Calculations on Sc<sub>7</sub>P<sub>3</sub> (space group P6<sub>3</sub>mc, no. 186) with WC yield a N(E) within ~0.4 eV of E<sub>F</sub> of 1.020 states/eV per atom.
Calculations on a neutral Co vacancy in TiCoPtGa (space group R3m) (32-atom cell) with PBEsol (remark: doubtful: the average over energy may be far from the value at the Fermi level itself, and can even change the other way) yield a N(E) within ~0.4 eV of E<sub>F</sub> of 0.490 states/eV per atom.
With PBEsol, we obtain for copper incorporated on the rhodium sublattice in NbRhCo<sub>2</sub> (space group P4/mmm, no. 123) (1/8 substitution) (remark: doubtful: the cells may differ in a second way, such as a distortion that only some of them made, so their differences needn't come from the stated change) a N(E) within ~0.4 eV of E<sub>F</sub> of 0.912 states/eV per atom.
Calculations on HfNb<sub>2</sub>P (space group Cmcm, no. 63) with PBEsol yield a N(E) within ~0.4 eV of E<sub>F</sub> of 0.519 states/eV per atom.
Calculations on the (110) surface plane of Ti<sub>3</sub>IrO (space group Cmcm, no. 63) (5.7 Å thick) with PBEsol yield a N(E) within ~0.4 eV of E<sub>F</sub> of 0.712 states/eV per atom.
With r2SCAN, we obtain for gold incorporated on the nickel sublattice in NiHfP<sub>2</sub> (space group P4/nmm, no. 129) (1/8 substitution) a N(E) within ~0.4 eV of E<sub>F</sub> of 0.430 states/eV per atom.
With LDA, we obtain for a neutral antimony vacancy defect (next to 3 Al and 1 Ga) in Ga<sub>3</sub>AlP<sub>2</sub>Sb<sub>2</sub> (space group P3m1, no. 156) (32 atoms/cell) a N(E) within ~0.4 eV of E<sub>F</sub> of 0.159 states/eV per atom.
Calculations on phosphorus incorporated on the antimony sublattice (3-fold site) in BaSb<sub>3</sub> (space group C2/m, no. 12) (1/24 substitution) with optB88-vdW yield a N(E) within ~0.4 eV of E<sub>F</sub> of 0.197 states/eV per atom.
Calculations on carbon incorporated on the nitrogen sublattice (site 3 of 4) in NbW<sub>3</sub>Al<sub>2</sub>N<sub>6</sub> (space group R3, no. 146) (dopant: C, 5.56%) with PBEsol (remark: doubtful: the cell isn't fully relaxed) yield a N(E) within ~0.4 eV of E<sub>F</sub> of 0.353 states/eV per atom.
With HSE12s, we obtain for Ti substituting for Y in YNi3Zn2 (space group Cmmm) (1 in 6) a N(E) within ~0.4 eV of E<sub>F</sub> of 0.451 states/eV per atom.
Calculations on a neutral silicon vacancy defect (site 3 of 6) in Si<sub>8</sub>C<sub>7</sub>Ge (space group Pmm2, no. 25) (64 atoms/cell) with OFR2 yield a N(E) within ~0.4 eV of E<sub>F</sub> of 0.138 states/eV per atom.
Calculations on Na substituting for Al in theta-Al2Cu (space group I4/mcm) (6.25% Na) with r2SCAN yield a N(E) within ~0.4 eV of E<sub>F</sub> of 0.329 states/eV per atom.